Calculated properties

According to DFT-r2SCAN, a P_i center in RuO2 [P42/mnm] (most stable site, P next to 3 O, host Ru displaced off the lattice sites) (remark: run without spin, though r2SCAN would give the crystal moments) has a shortest phosphorus-oxygen distance of 1.54 angstrom and a P–vacancy distance (vacancy on the nearest ideal Ru site) of 0.73 angstrom.